First-principles data

| Compound | Symmetry | System | Theory | Remark | Change in relaxed cleavage energy per tantalum atom (energy of segregation from the crystal to the cleaved surface, negative means embrittlement) [eV] | Relative change in relaxed W_sep vs. the pure crystal [%] |
|---|---|---|---|---|---|---|
| iridium | Fm-3m | (111) cleavage through a layer of substitutional Ta on Ir sites, Ta coverage 3.91 atoms nm⁻² or 1 per 4 primitive 1×1 cells, no net cell charge, cleavage through a 2.22 Å interlayer gap | r2SCAN+rVV10 on r2SCAN geometries | the same calculation in r2SCAN missed its lab check | 0.32 | 3.4 |